Calculations on a (310)-oriented tetragonal Ru5Ta3B2 surface (#127) with r²SCAN+rVV10 yield a γ_surf of 3.6 J/m^2. With r²SCAN+U, we obtain for a (015)-oriented orthorhombic Fe10OF19 surface (#38) a γ_surf of 0.7 J/m^2. With r2SCAN, we obtain for the (311) surface of Th6Mn23-type Y6Fe23 (Fm-3m) a γ_surf of 1.9 J/m^2. With r²SCAN+rVV10, we obtain for a (001)-oriented orthorhombic Cd4Te3Se surface (#25) a γ_surf of 0.5 J/m^2. Calculations on a (100)-oriented orthorhombic Sn3MnAg8Te4S8 surface (#42) with r²SCAN+rVV10 yield a γ_surf of 0.5 J/m^2. Calculations on a (332)-oriented cubic Sc4As3 surface (#220) with r2SCAN yield a γ_surf of 1.3 J/m^2. Calculations on a (001)-oriented monoclinic NiZr3Ge3 surface (#12) (spin-restricted) with r2SCAN yield a γ_surf of 1.5 J/m^2. With r2SCAN, we obtain for a (101)-oriented tetragonal TiHfBa2O6 surface (#99) a γ_surf of 1.3 J/m^2. Calculations on a (001)-oriented tetragonal Si3As4 surface (#121) with r²SCAN+rVV10 yield a γ_surf of 0.8 J/m^2. With r2SCAN, we obtain for the (010) surface of CaLaGa3OS6 (Cmm2) a γ_surf of 0.7 J/m^2. Calculations on a (110)-oriented orthorhombic SnNbTi2 surface (#63) with r2SCAN yield a γ_surf of 1.6 J/m^2. Calculations on the (001) surface of LaScSb (I4/mmm) with r2SCAN yield a γ_surf of 0.7 J/m^2. With r2SCAN, we obtain for the (11-22) surface of Ta2AuAl3 (P63/mmc) a γ_surf of 2.2 J/m^2. Calculations on a (01-12)-oriented rhombohedral PdMgF6 surface (#148) with r²SCAN+rVV10 yield a γ_surf of 0.6 J/m^2. With PBEsol, we obtain for a (21-31)-oriented hexagonal Pt3Pd2Sr surface (#191) a γ_surf of 1.7 J/m^2. With r²SCAN+rVV10, we obtain for a (001)-oriented tetragonal CrO5P surface (#85) a γ_surf of 0.2 J/m^2. Calculations on a (321)-oriented cubic Fe11Si5 surface (#221) with r2SCAN yield a γ_surf of 2.1 J/m^2. Calculations on the (110) surface of Y15CoO16(O2)8 (Cm) with r2SCAN (remark: may be polar) yield a γ_surf of 1.1 J/m^2. Calculations on a (11-20)-oriented rhombohedral Si2BAs surface (#160) with r²SCAN+rVV10 yield a γ_surf of 1.5 J/m^2. With r2SCAN, we obtain for the (01-18) surface of Ag8Ga7RhO16 (R-3m) (remark: may be polar) a γ_surf of 1.4 J/m^2. Calculations on a (100)-oriented orthorhombic Bi2PdBa3 surface (#62) with r²SCAN+rVV10 (remark: may be polar) yield a γ_surf of 0.7 J/m^2. With r2SCAN, we obtain for a (112)-oriented orthorhombic MoZrN2 surface (#62) a γ_surf of 2.0 J/m^2. With r²SCAN+rVV10, we obtain for a (101)-oriented orthorhombic GeSeS surface (#24) a γ_surf of 0.6 J/m^2. With r²SCAN+rVV10, we obtain for the (101) surface of Ca2In (Pnma) a γ_surf of 0.8 J/m^2.